{"formula": "Cu(acac)2 on the hydroxylated α-Al2O3(0001) surface with 15.3 bridging OH per square nanometre", "case": "adsorbed without dissociation, 0.73/nm²", "xc": "rev-vdW-DF2//r2SCAN+rVV10", "remark": "not checked against measurements", "adsorption energy (negative if bound) [eV]": -1.70}
{"formula": "SiMe3(NMe2) adsorbed on a free monolayer of h-BN", "case": "adsorbed without dissociation, 0.74/nm²", "xc": "r2SCAN+rVV10 in VASP", "remark": "not checked against measurements", "adsorption energy (negative if bound) [eV]": -0.51}
{"formula": "CO adsorbed on C-precovered Mo(110) with 8.9 C atoms per nm²", "case": "slab cell with a surface area of 1.12 nm²", "xc": "rev-vdW-DF2", "remark": "this method missed its lab check on clean surfaces; the surface itself rearranges; the layer rearranges into a higher form than its reference, and a lower one may exist; the layer has a lower arrangement that the search missed; may include a further rebuilding of the surface", "adsorption energy E_ads (negative = bound) [eV]": -2.35, "shift in adsorption energy vs. the clean surface (positive if weaker) [eV]": -0.38}
{"formula": "Ti(OMe)4 adsorbed on hydroxylated monoclinic HfO2(-111), with 2.3 terminal OH and 2.3 bridging OH per nm²", "case": "adsorbed without dissociation, 0.76/nm²", "xc": "rev-vdW-DF2//r2SCAN+rVV10", "remark": "not checked against measurements; counts from the monomer, though the vapour can be largely dimers; a bond of the surface opens", "adsorption energy (negative if bound) [eV]": -3.18}
{"formula": "TiCl4 adsorbed on bare MgO(100)", "case": "coverage 0.71 per nm², intact", "xc": "RPA@PBEsol//r2SCAN+rVV10", "remark": "not checked against measurements; a bond of the surface opens", "adsorption energy (negative if bound) [eV]": -1.95}
{"formula": "SiHMe3 adsorbed on bare anatase TiO2(101)", "case": "adsorbed without dissociation, 0.86/nm²", "xc": "RPBE-D3//r2SCAN+rVV10", "remark": "not checked against measurements", "adsorption energy (negative if bound) [eV]": -0.72}
{"formula": "dicobalt hexacarbonyl tert-butylacetylene adsorbed on bare Ru(0001)", "case": "adsorbed without dissociation, 0.63/nm²", "xc": "rev-vdW-DF2", "remark": "the same calculation in r2SCAN+rVV10 missed its lab check; partly dissociated, with a bond stretched by over 18%", "adsorption energy (negative if bound) [eV]": -6.53}
{"formula": "GeCl4 adsorbed on silicon (100)-(2×1) terminated with one Cl per dimer atom", "case": "adsorbed without dissociation, 0.85/nm²", "xc": "ωB97M-V//r2SCAN+rVV10", "remark": "not checked against measurements", "adsorption energy (negative if bound) [eV]": -0.34}
{"formula": "trifluoroacetylacetone (enol) adsorbed on α-cristobalite SiO2(101) with 2.4 OSiMe3 and 2.4 OH per nm²", "case": "adsorbed without dissociation, 0.61/nm²", "xc": "HSE06-D3//r2SCAN+rVV10", "remark": "not checked against measurements; distant slab atoms move, so it may depend on the cell's size; one of several forms of this termination; at best metastable, as a reacted form is lower in r2SCAN+rVV10", "adsorption energy (negative if bound) [eV]": -0.68}
{"formula": "dicobalt hexacarbonyl tert-butylacetylene adsorbed on β-Si3N4(0001) with 6.0 OH and 6.0 NH per nm²", "case": "adsorbed without dissociation, 0.67/nm²", "xc": "r2SCAN+rVV10", "remark": "not checked against measurements; the surface is metastable, as it has a lower form", "adsorption energy (negative if bound) [eV]": -0.87}
{"formula": "MeSH adsorbed on TiN(111), with a full layer of O in the places of the next N", "case": "coverage 1.08 per nm², intact", "xc": "r2SCAN+rVV10", "remark": "not checked against measurements; an idealized termination", "adsorption energy (negative if bound) [eV]": -0.41}
{"formula": "C2H4 on 1 ML OH-capped 4H-SiC(0001) (one OH atop each top Si)", "case": "adsorbed without dissociation, 1.02/nm²", "xc": "HSE06-D3//r2SCAN+rVV10", "remark": "not checked against measurements; an idealized termination", "adsorption energy (negative if bound) [eV]": -0.22}